HfSe$_{4}$Sn, 2D slab
functional: revPBE
work function Φ: 5.68 eV

BiInSe$_{2}$Te, 2D slab
functional: DFT-PBEsol
work function Φ: 5.79 eV

S$_{2}$Se$_{2}$SnTa, 2D slab
functional: DFT-PBEsol
remark: doubtful
work function Φ: 5.25 eV

AsClTa, 2D slab
functional: DFT-r2SCAN
remark: doubtful
work function Φ: 5.31 eV

ordered VS$_{1.5}$Se$_{0.5}$, 2D slab, keeping the Mo$_{2}$S$_{3}$Se lattice
functional: DFT-PBEsol
remark: doubtful
work function Φ: 5.71 eV

WHfTe4, sheet
functional: revPBE
remark: doubtful
work function Φ: 4.97 eV

ZrSeTe, sheet, +1% uniaxial strain in its plane, at right angles to a shortest lattice vector
functional: DFT (LDA)
work function Φ: 5.15 eV

MoNbTe$_{4}$, 2D slab, keeping the MoReTe$_{4}$ lattice
functional: DFT-PBEsol
work function Φ: 4.85 eV